Computed values

C1 Ti1 (Fm-3m, no. 225), oxygen interstitial (O_i), O on the C site with the host atom pushed off it, p(O2) = 1 bar, assuming no compound formation / r²SCAN+rVV10 on rescaled r²SCAN geometries (remark: not checked against measurements; beyond the dilute limit, so only a formal value) / log10 of the oxygen solubility (atoms per host atom) at 100 °C 12.2 / log10 of the oxygen solubility (atoms per host atom) at 400 °C 5.0 / log10 of the oxygen solubility (atoms per host atom) at 800 °C 1.7
C1 W2 (P-31m, no. 162), oxygen interstitial (O_i), O2 partial pressure of 1 bar, provided no compound precipitates / PBEsol on rescaled r²SCAN geometries (remark: not checked against measurements) / log10 of the oxygen solubility (atoms per host atom) at 400 °C -2.9 / log10 of the oxygen solubility (atoms per host atom) at 800 °C -3.7
N1 W1 (Pm-3m, no. 221), oxygen interstitial (O_i), O pushes one N aside and takes its lattice position, H2O/H2 atmosphere at 1 bar of each gas, barring compound formation / r²SCAN+rVV10 on rescaled r²SCAN geometries (remark: not checked against measurements; the lowest interstitial has a host atom off its site, which may take a high barrier to reach; in the undisturbed crystal it would dissolve less, bind to vacancies much more strongly and perhaps move faster) / log10 of the oxygen solubility (atoms per host atom) at 100 °C -2.3 / log10 of the oxygen solubility (atoms per host atom) at 400 °C -2.1
N2 Ta1 Ti1 (I4_1/amd, no. 141), oxygen interstitial (O_i), in 1 bar H2O + 1 bar H2, provided no compound precipitates / PBEsol on rescaled r²SCAN geometries (remark: not checked against measurements; the real crystal is probably full of vacancies, unlike this ideal one) / log10 of the oxygen solubility (atoms per host atom) at 100 °C -54.8 / log10 of the oxygen solubility (atoms per host atom) at 400 °C -31.5 / log10 of the oxygen solubility (atoms per host atom) at 800 °C -20.6
Nb2N (P-31m), interstitial O, under 1 bar each of H2O and H2, if no compound forms / r²SCAN+rVV10 on rescaled r²SCAN geometries (remark: not checked against measurements; beyond the dilute limit, so only a formal value) / log10 of the oxygen solubility (atoms per host atom) at 100 °C 4.6 / log10 of the oxygen solubility (atoms per host atom) at 400 °C 1.3 / log10 of the oxygen solubility (atoms per host atom) at 800 °C 0.0